First-principles data

| formula | system | functional | remark | s contribution to the local spin moment in the PAW sphere [electrons] | p-orbital spin population in the atom's PAW sphere [electrons] |
|---|---|---|---|---|---|
| low-density a-InGaZnO₄ model with ρ = 5.53 g·cm⁻³ | O atom (neighbours Ga at 1.90 Å (which has 5 O), Zn at 2.03 Å (5 O), In at 2.11 Å (3 O), Ga at 2.30 Å (5 O); 4.08 Å from the defect) at an O vacancy holding one H (charge 0; as H on metal; the missing O was bonded to 2 In, 1 Ga and 1 Zn; nearest metals Zn at 1.6 Å, In at 2.1 Å, In at 2.7 Å, Ga at 3.2 Å and Zn at 3.5 Å) | LAK on r2SCAN geometries | a learned potential made the glass; this form is never the stable one in HSE06 | 0.003 | 0.060 |